Calculated properties

| Compound | Symmetry | Functional | Result | measured |
|---|---|---|---|---|
| Hg<sub>3</sub>Se<sub>2</sub>Cl<sub>2</sub> | P-4m2, No. 115 | HSE | calculated minimum vertical gap between the valence and conduction bands 0.75 eV | Hg3Se2Cl2 (I213): band gap 3.2 eV |
| K<sub>4</sub>OBr<sub>2</sub> | I4/mmm, No. 139 | r²SCAN | calculated minimum vertical gap between the valence and conduction bands 1.40 eV | - |
| BaBeS2 | I-4m2 | HSE | calculated minimum vertical gap between the valence and conduction bands 2.29 eV | - |
| PN2H | R3 | HSE | calculated minimum vertical gap between the valence and conduction bands 6.90 eV | - |
| KAgTe | P6<sub>3</sub>/mmc, No. 194 | HSE | calculated minimum vertical gap between the valence and conduction bands 1.42 eV | - |
| Cs<sub>2</sub>CdCl<sub>2</sub>F<sub>2</sub> | I4/mmm, No. 139 | HSE | calculated minimum vertical gap between the valence and conduction bands 5.53 eV | - |
| K<sub>2</sub>MgGeF<sub>6</sub> | Fm-3m, No. 225 | r²SCAN | calculated minimum vertical gap between the valence and conduction bands 5.21 eV | - |
| GaSiP | Cm, No. 8 | HSE | calculated minimum vertical gap between the valence and conduction bands 0.41 eV; calculated density 3.51 g cm⁻³ | - |